Experimentally, GeSe (Pnma) has a formation enthalpy of -50.3 kJ/mol (298.15 K). Within DFT-LDA, γ-GeSe (remark: doubtful: it includes the strain energy of another functional's geometry) is found to have a formation energy from the elements of -0.24 eV atom⁻¹.

Within r2SCAN meta-GGA, fergusonite NbLuO₄ is found to have a formation energy from the elements of -3.43 eV atom⁻¹.

Within PET-OMat-S (machine-learned potential), LaLiTe₂ (space group No. 164) is found to have a formation energy from the elements of -1.35 eV atom⁻¹.

Within BEEF-vdW, Hf6NiSb2 (space group P-62m) is found to have a formation energy from the elements of -0.46 eV atom⁻¹.

Within MS-PBEl, Sn₃S₄Se₂ (space group No. 156) (remark: doubtful: it includes the strain energy of another functional's geometry) is found to have a formation energy from the elements of -0.32 eV atom⁻¹.

Li₂GeN₂ (space group No. 139) was studied in AM05, where its formation energy from the elements equals -0.17 eV atom⁻¹.

Within HSE06 hybrid DFT, NiCaSiGe₂ (space group No. 107) (remark: doubtful: it includes the strain energy of another functional's geometry) is found to have a formation energy from the elements of -0.42 eV atom⁻¹.

Ag₃Rb₂KSb₂ (space group No. 166) was studied in PET-MAD-S 1.6 (machine-learned potential), where its formation energy from the elements equals -0.39 eV atom⁻¹.

Within DFT-LDA, MgSrBr₂ (space group No. 166) is found to have a formation energy from the elements of -1.46 eV atom⁻¹.

Within r2SCAN meta-GGA, Ba₃B₂Hf₃O₁₂ (space group No. 189) (remark: doubtful: two programs disagree under PBEsol) is found to have a formation energy from the elements of -3.41 eV atom⁻¹.

Within HSE06+D3(BJ), ordered Bi₂Te₂.₂₅S₀.₇₅ (space group No. 6) is found to have a formation energy from the elements of -0.26 eV atom⁻¹.

Nb₂VCN₂ (space group No. 139) was studied in GGA-PBEsol, where its formation energy from the elements equals -0.99 eV atom⁻¹.

ZnCuNiSr (space group No. 160) was studied in SCAN, where its formation energy from the elements equals -0.18 eV atom⁻¹.

Cu₂BaSe₂ (space group No. 164) was studied in r2SCAN meta-GGA, where its formation energy from the elements equals -0.96 eV atom⁻¹.

ordered HgSn₀.₅Si₀.₅Sb₂ (space group No. 82) was studied in SevenNet-0 (machine-learned potential), where its formation energy from the elements equals 0.06 eV atom⁻¹.

Experimentally, FeAs2 (Pnnm) has a formation enthalpy of -44 kJ/mol (orthorhombic). FeAs2 (space group Pnnm) was studied in HSE06 hybrid DFT, where its formation energy from the elements equals -0.02 eV atom⁻¹.